Computed values

Within r2SCAN on HSE06 geometries, a complex of Si-site B and Si-site B in alpha-quartz silica in P3₂21, no. 154 (charge -1, spin 1/2, about C1 symmetry, nucleus: Si with 4 O at 1.60 to 1.63 Å, 3.81 Å from the atom with the most spin) (remark: the isotropic part lacks core polarization) is found to have an isotropic hyperfine constant a(²⁹Si) of -1.16 MHz and a ²⁹Si dipolar hyperfine coupling T (A∥ = a_iso + 2T) of -0.61 MHz. Within LAK on r2SCAN geometries, an O atom (bonded to 1 In, 1 Ga and 2 Zn at 1.85 to 2.20 Å) in underdense amorphous InGaZnO₄ of density 4.75 g/cm³ (defect-free, melt-quenched sample 5) (remark: such values missed their lab check; a learned potential made the glass) is found to have an oxygen-17 quadrupolar coupling C_Q of -2.62 MHz. Within ωB97M-V//ωB97X-D3(BJ), the gas-phase dissociation GaMePh⁺ → GaMe⁺ + Ph (remark: not checked against measurements) is found to have a dissociation energy at 0 K of 3.83 eV. Within DD-PBE0, an O vacancy holding one H in amorphous In-Ga oxide (In:Ga = 1:2) (remark: a learned potential made the glass; not checked against measurements) is found to have a standard deviation of the per-H reaction energy for H uptake by the vacancy from H₂ gas across sites, charge state 0 when empty, +1 when filled, EF at the conduction band minimum of 0.36 eV and a standard deviation of the per-H reaction energy for H uptake by the vacancy from H₂ gas across sites, charge state +2 when empty, +1 when filled, EF at the conduction band minimum of 0.62 eV. Within PBE0-D3(BJ)//ωB97X-D3(BJ), dissociative ionization of gas-phase WOCl₄(OH₂) by electron impact to give WCl₄(OH₂)⁺ + O + 2e⁻ (remark: not checked against measurements) is found to have a thermodynamic threshold (T = 0 K) of 13.48 eV. Within r2SCAN+rVV10, SF₆ adsorbed on bare bixbyite-structured Y₂O₃(111) (undissociated, 0.52 molecules/nm²) (remark: at best metastable, as a reacted form is lower in r2SCAN+rVV10) is found to have a net QTAIM charge of the adsorbate of -0.05 e and a vacuum level shift upon adsorption of -0.26 eV. The reaction WCl5 → WCl5* (between the inhibitors) at a full inhibitor layer of butanethiol (bound by BuSH → C4H9* + S* + ½ H2; 2.7 per nm²) on W (110), bare (surface cell area 1.48 nm²) was studied in rev-vdW-DF2//r2SCAN+rVV10 (remark: not checked against measurements; the inhibitors move aside, over an unknown barrier; the top may be a constrained point on the way into the layer), where its transition-state energy relative to the separated reactants equals -0.98 eV. Within r2SCAN+rVV10, an unsupported (110) nanosheet comprising 7 cationic layers of c-HfO₂ (Fm-3m) (no adsorbates, symmetry imposed) (remark: not checked against measurements; keeps its phase only while its symmetry is held) is found to have a distance between cation planes 1 and 2, counting inward from the surface (average of top and bottom faces) of 1.394 Å, a distance between cation planes 2 and 3, counting inward from the surface (average of top and bottom faces) of 2.008 Å and a distance between cation planes 3 and 4, counting inward from the surface (average of top and bottom faces) of 1.728 Å.